Relaxed structures from a DFT study of In on P's site at the P core of the 90° Shockley partial in InP (F-43m)

They can include metastable forms and reference structures, such as a clean host or a free molecule. Learned potentials proposed many of the starting structures, and made any amorphous part.

The defect in the dipole's cell (In289P287, charge -2), relaxed in r2SCAN:
576
Lattice="20.4103 -20.5032 0.021 22.9027 20.5032 -0.0398 0 0 16.707" pbc="T T T"
P 11.418 -10.667 0.019
P 21.138 -7.274 0.003
P 28.28 -7.305 0.003
In 30.683 -6.477 0.026
In 8.95 -6.37 0.014
In 23.549 -6.408 0.002
P 30.75 -3.945 0.014
P 8.851 -3.816 0.013
P 23.698 -3.848 -0.002
In 3.96 -2.984 0.005
In 18.931 -2.996 -0.002
In 26.111 -2.967 -0.007
P 19.363 -0.463 -0.008
In 1.112 0.417 0.003
In 8.186 0.398 0.033
P 36.849 2.915 -0.02
P 22.077 2.979 -0.009
In 17.38 3.888 -0.003
In 24.499 3.852 -0.01
P 17.444 6.429 0.004
P 24.604 6.41 -0.006
P 31.877 6.387 0.023
In 34.308 7.246 -0.008
In 19.834 7.274 -0.004
In 27.028 7.254 -0.001
P 12.648 9.776 -0.013
P 19.841 9.822 0.001
P 27.054 9.819 -0.008
In 15.043 10.617 0.031
In 22.235 10.687 -0.011
In 29.47 10.688 0.002
P 22.181 13.243 -0.016
P 29.437 13.25 -0.018
In 17.376 14.028 -0.013
In 24.583 14.099 -0.023
P 3.54 -0.446 0.067
In 31.896 3.797 0.081
P 14.999 13.154 0.083
In 33.137 -3.077 0.178
In 14.543 0.584 0.198
In 33.966 -0.584 0.947
In 12.055 0.587 1.464
P 12.753 -3.725 1.927
P 36.337 -0.622 1.886
In 12.672 -6.303 2.028
In 25.398 0.429 1.989
In 40.842 0.425 2.037
P 11.425 3.028 2.014
In 6.753 3.887 2.031
In 13.787 3.931 2.047
In 9.065 7.272 2.03
In 23.214 17.504 2.046
P 22.849 20.051 2.045
P 17.608 -17.522 2.084
In 20.015 -16.666 2.092
P 19.907 -14.108 2.091
P 27.082 -14.071 2.066
In 15.02 -13.28 2.093
In 22.312 -13.255 2.09
P 15.035 -10.695 2.09
P 22.282 -10.697 2.089
P 29.45 -10.693 2.077
In 31.862 -9.904 2.092
In 10.215 -9.766 2.111
In 17.46 -9.835 2.093
In 24.681 -9.834 2.09
P 31.854 -7.375 2.098
P 17.516 -7.267 2.098
P 24.716 -7.28 2.089
P 10.231 -7.177 2.1
In 19.943 -6.415 2.092
In 27.118 -6.432 2.086
P 20.098 -3.855 2.097
P 27.221 -3.879 2.082
P 5.222 -3.818 2.104
In 36.536 -3.136 2.119
In 22.525 -2.979 2.08
In 29.621 -3.031 2.083
In 7.645 -2.919 2.139
In 15.279 -2.937 2.058
P 15.905 -0.452 2.117
P 30.005 -0.497 2.08
P 22.947 -0.439 2.059
In 4.788 0.424 2.13
In 18.278 0.413 2.107
P 4.39 2.97 2.069
P 18.51 2.969 2.083
P 25.719 2.979 2.063
In 35.497 3.678 2.08
In 20.903 3.843 2.083
In 28.186 3.803 2.072
P 35.509 6.301 2.064
P 21.008 6.4 2.084
P 28.249 6.38 2.079
P 13.842 6.462 2.082
In 30.68 7.246 2.12
In 16.248 7.25 2.093
In 23.409 7.271 2.082
P 16.247 9.79 2.114
P 23.437 9.83 2.079
P 30.702 9.83 2.09
In 18.634 10.658 2.09
In 25.847 10.691 2.077
P 18.579 13.205 2.087
P 25.81 13.253 2.068
In 20.96 14.084 2.072
In 28.224 14.126 2.073
P 20.829 16.636 2.053
In 34.238 -6.527 2.232
P 32.998 2.895 2.228
P 7.241 -0.381 2.252
P 34.166 -4.016 2.353
In 32.352 0.33 2.862
P 12.319 -0.428 3.853
In 37.204 0.421 4.031
P 13.86 -7.189 4.149
In 11.643 -2.892 4.087
P 39.664 -0.443 4.121
In 1.137 0.425 4.149
In 28.78 0.413 4.086
P 14.924 2.961 4.12
P 7.876 3.097 4.141
In 39.279 3.831 4.13
In 10.266 3.931 4.113
P 10.258 6.471 4.12
P 24.437 16.643 4.138
In 19.642 17.514 4.146
P 21.222 -17.526 4.179
In 23.621 -16.669 4.181
P 16.277 -14.108 4.177
P 23.506 -14.115 4.178
In 18.693 -13.256 4.177
In 25.901 -13.258 4.172
P 11.42 -10.682 4.19
P 18.675 -10.695 4.176
P 25.856 -10.707 4.175
In 28.255 -9.875 4.168
In 13.832 -9.776 4.168
In 21.087 -9.842 4.176
P 21.135 -7.284 4.176
P 28.253 -7.336 4.176
In 30.667 -6.577 4.18
In 16.31 -6.375 4.181
In 23.54 -6.415 4.174
In 9.029 -6.24 4.191
P 30.633 -4.057 4.169
P 23.676 -3.861 4.171
P 37.719 -3.939 4.22
P 16.43 -3.812 4.189
P 9.066 -3.634 4.197
In 3.934 -2.992 4.18
In 18.898 -2.978 4.178
In 26.084 -3.001 4.165
P 26.394 -0.453 4.156
P 3.544 -0.45 4.173
P 19.358 -0.448 4.234
In 14.715 0.39 4.193
In 21.789 0.424 4.174
P 29.358 2.937 4.195
P 22.09 2.975 4.164
P 36.855 2.965 4.151
In 17.314 3.817 4.162
In 24.512 3.843 4.152
P 17.411 6.374 4.179
P 24.619 6.409 4.162
P 31.869 6.38 4.242
In 19.805 7.24 4.17
In 34.31 7.228 4.151
In 12.656 7.278 4.17
In 27.04 7.271 4.159
P 12.644 9.812 4.176
P 19.828 9.794 4.173
P 27.08 9.844 4.159
In 15.057 10.596 4.214
In 22.221 10.671 4.167
In 29.499 10.736 4.168
P 22.172 13.227 4.158
P 29.506 13.317 4.154
In 17.4 14.023 4.197
In 24.571 14.088 4.153
In 31.86 3.794 4.298
P 15.036 13.123 4.267
In 32.935 -3.099 4.422
In 8.365 0.58 4.379
P 32.136 -0.656 5.275
In 10.848 0.583 5.65
P 30.054 -0.647 6.05
P 36.126 -0.498 6.138
In 40.879 0.43 6.183
P 11.433 3.03 6.176
In 13.824 3.847 6.224
In 20.893 3.827 6.248
In 28.131 3.849 6.245
P 13.838 6.401 6.24
P 35.552 6.399 6.249
In 9.069 7.272 6.221
In 23.405 7.257 6.246
In 25.843 10.677 6.245
P 25.802 13.237 6.238
In 28.212 14.109 6.233
P 20.848 16.638 6.234
In 23.23 17.512 6.233
P 22.898 20.065 6.215
P 17.604 -17.522 6.266
In 20.016 -16.667 6.269
P 19.902 -14.109 6.269
P 27.084 -14.072 6.274
In 22.31 -13.26 6.268
In 15.065 -13.234 6.265
P 15.049 -10.664 6.254
P 22.276 -10.702 6.268
P 29.454 -10.686 6.26
In 31.859 -9.875 6.285
In 10.216 -9.772 6.276
In 17.475 -9.826 6.263
In 24.675 -9.841 6.26
P 17.526 -7.266 6.257
P 24.701 -7.29 6.265
P 31.849 -7.338 6.293
P 10.23 -7.183 6.275
In 27.105 -6.467 6.267
In 19.949 -6.417 6.263
In 12.67 -6.308 6.261
P 20.097 -3.862 6.258
P 27.167 -3.919 6.271
P 5.201 -3.843 6.258
P 12.741 -3.724 6.268
In 29.562 -3.153 6.256
In 22.52 -2.99 6.262
In 36.505 -3.048 6.267
In 7.613 -2.925 6.262
In 15.247 -2.923 6.3
P 22.922 -0.45 6.272
P 6.998 -0.437 6.312
In 4.629 0.42 6.294
In 18.119 0.417 6.308
In 25.322 0.454 6.265
P 4.382 2.978 6.256
P 18.487 2.96 6.253
P 25.684 2.996 6.258
In 35.644 3.832 6.271
In 6.755 3.882 6.256
P 21.002 6.388 6.255
P 28.228 6.414 6.261
In 16.235 7.228 6.272
In 30.658 7.279 6.3
P 16.249 9.772 6.299
P 23.434 9.818 6.25
P 30.694 9.854 6.267
In 18.64 10.632 6.268
P 18.604 13.177 6.273
In 20.976 14.083 6.251
In 34.243 -6.518 6.351
P 34.182 -3.976 6.446
P 15.657 -0.388 6.417
P 33.222 2.941 6.406
In 33.831 0.454 6.837
P 10.579 -0.442 8.024
In 29.058 0.429 8.232
In 37.353 0.381 8.178
In 25.897 -13.207 8.347
In 13.838 -9.811 8.35
In 28.282 -9.825 8.347
P 13.89 -7.239 8.327
P 16.479 -3.854 8.347
P 37.692 -3.936 8.349
In 11.271 -2.91 8.258
P 39.754 -0.461 8.286
P 26.582 -0.439 8.287
In 21.752 0.431 8.341
P 36.876 2.924 8.348
P 7.934 2.977 8.322
P 22.067 2.979 8.345
P 29.375 2.972 8.317
P 15.005 3.092 8.335
In 39.286 3.838 8.326
In 10.295 3.888 8.275
In 17.383 3.88 8.348
In 24.485 3.858 8.342
P 10.257 6.434 8.301
P 24.595 6.414 8.346
In 12.659 7.243 8.325
In 34.3 7.239 8.341
In 19.839 7.267 8.349
In 27.015 7.264 8.348
P 12.651 9.783 8.337
P 27.049 9.827 8.342
In 22.242 10.682 8.343
In 29.462 10.703 8.349
P 22.191 13.237 8.339
P 29.435 13.262 8.331
In 17.392 14.022 8.346
In 24.591 14.097 8.331
P 24.465 16.652 8.319
In 19.638 17.485 8.322
P 21.223 -17.526 8.359
In 23.617 -16.663 8.362
P 16.275 -14.101 8.36
P 23.513 -14.104 8.357
In 18.693 -13.25 8.359
P 11.412 -10.674 8.372
P 18.672 -10.687 8.357
P 25.876 -10.659 8.35
In 21.087 -9.835 8.356
P 21.133 -7.274 8.357
P 28.308 -7.273 8.356
In 8.95 -6.368 8.365
In 16.33 -6.407 8.35
In 23.543 -6.41 8.356
In 30.714 -6.437 8.377
P 23.681 -3.851 8.356
P 30.787 -3.876 8.368
P 8.853 -3.813 8.365
In 3.969 -2.982 8.36
In 18.924 -2.999 8.354
In 26.089 -2.971 8.352
P 19.351 -0.466 8.35
P 3.559 -0.444 8.425
In 1.14 0.425 8.368
In 8.191 0.402 8.384
In 31.864 3.769 8.435
P 17.45 6.42 8.355
P 31.872 6.359 8.377
P 19.849 9.815 8.357
In 15.045 10.623 8.378
P 15.006 13.169 8.427
In 33.198 -3.085 8.614
In 14.545 0.581 8.55
P 33.945 -0.616 9.268
In 12.056 0.586 9.815
P 36.014 -0.636 10.119
P 12.752 -3.723 10.281
P 17.626 -17.516 10.442
In 20.032 -16.657 10.448
P 19.912 -14.101 10.444
P 27.085 -14.066 10.42
In 15.021 -13.281 10.45
In 22.317 -13.249 10.443
P 15.032 -10.696 10.445
P 22.286 -10.692 10.441
P 29.452 -10.688 10.431
In 31.864 -9.906 10.442
In 17.458 -9.836 10.447
In 24.686 -9.828 10.442
P 31.849 -7.373 10.448
P 24.723 -7.274 10.44
In 19.94 -6.417 10.447
In 27.126 -6.427 10.44
In 12.672 -6.302 10.381
P 27.227 -3.871 10.431
In 22.515 -2.979 10.441
In 15.278 -2.938 10.414
P 30.03 -0.501 10.365
P 22.924 -0.437 10.426
In 25.362 0.441 10.37
In 40.858 0.436 10.393
P 4.395 2.972 10.424
P 11.426 3.029 10.365
P 18.509 2.967 10.44
P 25.698 2.989 10.419
In 35.532 3.697 10.433
In 20.901 3.842 10.442
In 28.156 3.824 10.426
In 6.757 3.891 10.385
In 13.789 3.93 10.399
P 35.501 6.306 10.418
P 21.008 6.398 10.442
P 28.236 6.396 10.429
P 13.844 6.461 10.432
In 16.252 7.243 10.439
In 9.068 7.275 10.383
In 23.408 7.271 10.44
P 23.439 9.83 10.436
P 30.696 9.848 10.431
In 18.639 10.653 10.443
In 25.848 10.692 10.433
P 18.589 13.202 10.442
P 25.815 13.253 10.425
In 20.972 14.077 10.426
In 28.227 14.129 10.428
P 20.841 16.631 10.411
In 23.225 17.503 10.401
P 22.857 20.05 10.396
In 10.213 -9.761 10.462
P 17.513 -7.268 10.453
P 10.23 -7.174 10.452
P 20.091 -3.856 10.454
P 5.228 -3.816 10.459
In 36.516 -3.153 10.458
In 29.629 -3.042 10.451
In 7.65 -2.919 10.493
P 15.903 -0.452 10.473
In 4.804 0.428 10.486
In 18.275 0.412 10.468
In 30.662 7.271 10.451
P 16.254 9.783 10.452
In 34.232 -6.544 10.567
P 7.254 -0.38 10.605
P 33.014 2.883 10.572
P 34.163 -4.01 10.74
In 32.343 0.402 11.008
P 12.318 -0.426 12.208
In 11.643 -2.89 12.441
P 39.596 -0.449 12.409
In 28.844 0.417 12.417
In 37.099 0.387 12.391
P 21.228 -17.525 12.534
In 23.626 -16.667 12.536
P 16.272 -14.114 12.531
P 23.507 -14.113 12.532
In 18.69 -13.259 12.53
In 25.901 -13.258 12.526
P 11.419 -10.673 12.541
P 18.675 -10.696 12.529
P 25.855 -10.706 12.528
In 28.254 -9.876 12.524
In 13.833 -9.771 12.523
In 21.088 -9.841 12.529
P 21.14 -7.282 12.528
P 28.253 -7.337 12.529
P 13.86 -7.186 12.503
In 30.67 -6.593 12.544
In 16.31 -6.374 12.537
In 23.546 -6.411 12.526
In 9.03 -6.239 12.545
P 30.65 -4.072 12.518
P 23.686 -3.855 12.522
P 16.429 -3.81 12.545
In 3.939 -2.994 12.535
In 18.896 -2.977 12.537
In 26.096 -2.991 12.519
P 3.554 -0.451 12.521
P 26.446 -0.443 12.493
In 1.151 0.428 12.496
In 14.713 0.391 12.549
In 21.784 0.427 12.545
P 36.847 2.948 12.498
P 14.924 2.962 12.474
P 22.087 2.978 12.524
P 29.351 2.952 12.526
P 7.876 3.096 12.495
In 17.313 3.819 12.518
In 24.507 3.849 12.516
In 39.275 3.822 12.481
In 10.267 3.927 12.466
P 17.41 6.376 12.533
P 24.618 6.413 12.52
P 10.258 6.467 12.472
In 19.805 7.24 12.527
In 34.308 7.239 12.51
In 12.656 7.273 12.521
In 27.039 7.276 12.52
P 12.644 9.807 12.526
P 19.829 9.794 12.529
P 27.08 9.847 12.517
In 15.06 10.58 12.548
In 22.223 10.669 12.523
In 29.499 10.739 12.521
P 22.175 13.225 12.516
P 29.507 13.32 12.509
In 17.395 14.037 12.537
In 24.575 14.086 12.509
P 24.442 16.64 12.493
In 19.633 17.513 12.489
P 37.7 -3.917 12.562
P 9.067 -3.634 12.553
P 19.355 -0.446 12.596
In 31.83 3.849 12.619
P 31.859 6.417 12.554
P 15.042 13.106 12.586
In 8.366 0.58 12.737
In 32.945 -3.123 12.838
P 32.282 -0.622 13.453
In 10.847 0.582 14.008
P 30.205 -0.648 14.308
P 36.07 -0.508 14.489
In 40.857 0.425 14.486
P 11.434 3.029 14.531
P 22.884 20.065 14.537
P 17.596 -17.526 14.613
In 20.008 -16.671 14.619
P 19.899 -14.111 14.622
P 27.079 -14.08 14.628
In 22.306 -13.261 14.621
In 15.069 -13.225 14.62
P 15.055 -10.655 14.607
P 22.275 -10.702 14.62
P 29.444 -10.702 14.614
In 31.85 -9.899 14.639
In 10.218 -9.769 14.632
In 17.48 -9.821 14.617
In 24.675 -9.838 14.613
P 17.531 -7.261 14.61
P 24.706 -7.286 14.617
P 10.231 -7.18 14.63
In 27.111 -6.456 14.621
In 19.956 -6.413 14.616
In 12.671 -6.305 14.616
P 20.107 -3.858 14.611
P 27.193 -3.904 14.614
P 5.201 -3.847 14.615
P 12.741 -3.721 14.623
In 29.601 -3.147 14.608
In 22.533 -2.986 14.615
In 36.466 -3.042 14.624
In 7.612 -2.927 14.617
P 22.956 -0.448 14.622
In 25.37 0.446 14.617
P 4.379 2.974 14.611
P 18.485 2.965 14.611
P 25.695 2.994 14.61
In 13.824 3.848 14.578
In 20.892 3.831 14.607
In 28.143 3.841 14.603
In 35.621 3.846 14.615
In 6.753 3.875 14.61
P 13.836 6.402 14.593
P 21.002 6.391 14.613
P 28.236 6.409 14.613
P 35.559 6.416 14.6
In 16.232 7.233 14.624
In 9.064 7.26 14.573
In 23.406 7.259 14.607
In 30.664 7.281 14.648
P 16.242 9.777 14.648
P 23.434 9.819 14.609
P 30.697 9.855 14.616
In 18.632 10.64 14.616
In 25.845 10.676 14.605
P 18.591 13.186 14.617
P 25.802 13.236 14.596
In 20.967 14.086 14.6
In 28.213 14.104 14.591
P 20.837 16.641 14.579
In 23.22 17.513 14.578
P 31.839 -7.37 14.652
In 34.245 -6.588 14.686
In 15.246 -2.921 14.656
P 6.994 -0.439 14.667
In 4.625 0.416 14.65
In 18.116 0.421 14.667
P 33.17 3.068 14.668
P 34.188 -4.083 14.79
P 15.655 -0.385 14.773
In 33.749 0.606 15.204
P 10.575 -0.443 16.382
In 37.378 0.366 16.511
In 11.27 -2.911 16.613
P 39.793 -0.457 16.6
P 26.664 -0.442 16.62
In 29.188 0.417 16.58
In 10.293 3.884 16.63
P 21.211 -17.532 16.71
In 23.605 -16.672 16.715
P 16.275 -14.104 16.711
P 23.503 -14.113 16.71
In 18.691 -13.253 16.713
In 25.886 -13.22 16.7
P 18.673 -10.688 16.71
P 25.86 -10.675 16.704
In 13.842 -9.805 16.704
In 21.088 -9.835 16.71
In 28.265 -9.848 16.7
P 13.895 -7.234 16.68
In 16.335 -6.404 16.703
P 16.485 -3.85 16.699
P 37.679 -3.938 16.694
In 21.768 0.429 16.686
P 7.932 2.973 16.676
P 29.41 2.971 16.661
P 15.003 3.095 16.69
In 39.254 3.829 16.674
P 10.254 6.429 16.656
In 12.656 7.239 16.681
P 24.454 16.654 16.668
In 19.619 17.492 16.666
